Computed values

Within harmonic transition-state theory on r2SCAN+rVV10//rev-vdW-DF2, decomposition of adsorbed RuH(PF2)(PF3)2 to adsorbed RuH(PF3)2 and adsorbed PF2 on the Ru(0001) surface (remark: the same calculation in rev-vdW-DF2 missed its lab check on barriers; the saddle has no imaginary mode on a rigid slab; an earlier saddle may be higher) is found to have a log10 of the rate constant of the forward reaction in s⁻¹ at 200 °C of 5.6, a log10 of the rate constant of the forward reaction in s⁻¹ at 300 °C of 6.9 and a log10 of the rate constant of the forward reaction in s⁻¹ at 400 °C of 7.9.